Computed values

r²SCAN predicts that Nb$_{2}$V$_{3}$Sb$_{4}$ [C2/m] has a mass per unit volume of 7.52 g cm⁻³, an energy relative to competing phases of 59 meV/atom, a cohesive energy of the solid of 4.37 eV atom⁻¹ and an electronic DOS g(E$_{F}$) of 0.46 per eV per atom.
r2SCAN+rVV10 gives Y$_{2}$Sc$_{2}$ZrP$_{3}$ [Cmcm] a mass per unit volume of 4.82 g cm⁻³, an energy relative to competing phases of 108 meV/atom, a cohesive energy of the solid of 5.51 eV atom⁻¹ and an electronic DOS g(E$_{F}$) of 0.50 per eV per atom.